First-principles data

Calculations on the reaction MoO(OH)2⁺(g) → MoO(OH)(g) + OH⁺(g) with ωB97M-V//ωB97X-D3(BJ) (remark: not checked against measurements) yield a dissociation energy at 0 K of 9.37 eV.
Calculations on the gas-phase dissociation Rh(C5Me5)(CO)⁺ → Rh(CO)⁺ + C5Me5 with ωB97M-V//ωB97X-D3(BJ) (remark: not checked against measurements) yield a dissociation energy at 0 K of 4.52 eV.
With ωB97M-V//ωB97X-D3(BJ), we obtain for the gas-phase dissociation CH2ClBr⁻ (in loosely held pieces) → CHClBr⁻ + H (remark: not checked against measurements) a dissociation energy at 0 K of 3.45 eV.
Calculations on RuOBr2⁻ formation by gas-phase elimination of atomic O from RuO2Br2⁻ with ωB97M-V//ωB97X-D3(BJ) (remark: not checked against measurements; unsure, as CCSD(T) disagrees) yield a dissociation energy at 0 K of 3.94 eV.
With ωB97M-V//ωB97X-D3(BJ), we obtain for the gas-phase dissociation InMe3(OH2)⁻ (in loosely held pieces) → InMe2(OH2) + CH3⁻ (remark: not checked against measurements) a dissociation energy at 0 K of 2.93 eV.
Calculations on the gas-phase dissociation Ga(MeCp)Me⁻ (rearranged) → GaMe + MeCp⁻ with ωB97M-V//ωB97X-D3(BJ) (remark: not checked against measurements) yield a dissociation energy at 0 K of 1.14 eV.
With ωB97M-V//ωB97X-D3(BJ), we obtain for the reaction GeF(OH)3⁺(g) → GeF(OH)2(g) + OH⁺(g) (remark: not checked against measurements) a dissociation energy at 0 K of 5.98 eV.
With ωB97M-V//ωB97X-D3(BJ), we obtain for the gas-phase dissociation NbF4(NCO)⁻ → NbF3(NCO) + F⁻ (remark: not checked against measurements) a dissociation energy at 0 K of 4.24 eV.
With ωB97M-V//ωB97X-D3(BJ), we obtain for cleavage of free InI3⁺ into InI2 and I with the charge retained on the I fragment (remark: not checked against measurements) a dissociation energy at 0 K of 3.57 eV.
Calculations on the gas-phase dissociation WCl5(NCMe)⁺ → WCl5⁺ + MeCN (NCMe: acetonitrile) with ωB97M-V//ωB97X-D3(BJ) (remark: not checked against measurements; far from the other functionals) yield a dissociation energy at 0 K of 1.61 eV.
With ωB97M-V//ωB97X-D3(BJ), we obtain for the gas-phase dissociation RhCp(NCMe)⁻ → Rh(NCMe)⁻ + Cp (NCMe: acetonitrile) (remark: not checked against measurements; spin-contaminated; a ground state's spin is unsure) a dissociation energy at 0 K of 2.81 eV.
With ωB97M-V//ωB97X-D3(BJ), we obtain for the gas-phase dissociation Cu(allyl)2⁺ → Cu(allyl)⁺ + allyl (remark: not checked against measurements) a dissociation energy at 0 K of 2.80 eV.